DFT results

With r²SCAN+rVV10, we obtain for polar orthorhombic (Pca21) Hf0.25Zr0.75O2 with uncompensated vacancies on 3.12% of the O sites (stress-free, one quasi-random Zr24Hf8O62 cell, single domain, axis 1 the long one and 3 along the polarization as counted from fluorite) (remark: not checked against measurements) a d33 of -4.2 pm/V, a d31 of -1.7 pm/V, a d32 of -2.5 pm/V, a d15 of -2.6 pm/V, a d24 of 7.7 pm/V and a d33,f with in-plane substrate clamping, along c of -5.63 pm/V.
Calculations on MoOCl4 adsorbed on a full inhibitor layer of acetic acid (bound by AcOH → C2H3O* + O* + ½ H2; 3.9 per nm²) on bare Mo(110) (1.54 nm² cell) with transition-state theory on optB88-vdW//r²SCAN+rVV10 (remark: not checked against measurements; with estimated vibrations) yield an Arrhenius activation energy of molecular desorption at 400 °C of 1.68 eV, a base-10 logarithm of the rate constant for desorption of the intact molecule in s⁻¹ at 250 °C of 1.3, a base-10 logarithm of the rate constant for desorption of the intact molecule in s⁻¹ at 400 °C of 5.0 and a base-10 logarithm of the rate constant for desorption of the intact molecule in s⁻¹ at 550 °C of 7.3.